| compound | space group | system | method | remark | magnetic moment [μ_B/atom] |
|---|---|---|---|---|---|
| ErTlSe2 | R-3m | - | PBEsol | - | 0.70 |
| CaMn2Sb2 | P-3m1 | at 2 GPa | HSEsol | - | 0.00 |
| Re<sub>3</sub>Co<sub>5</sub> | Pmm2, #25 | under biaxial strain of -2.4% in the (010) plane | PBEsol | - | 0.58 |
| Mn4BiB3O10 | Cm | - | r2SCAN | - | 0.00 |
| Fe3PdPtNi | P4mm | on the lattice of Fe3CoPtNi | PBEsol | - | 1.62 |
| BaSrZrRuO6 | Pmmm | - | r2SCAN | doubtful | 0.20 |
| PrAlSn | I4<sub>1</sub>md, #109 | under biaxial strain of +3% in the (001) plane | PBE | - | 0.81 |
| CuTaCo2 | P4/mmm | - | PBE | - | 0.06 |